When orthorhombic Sr-122 is calculated with GGA-PBE, the net spin moment is 0.00 μB/atom.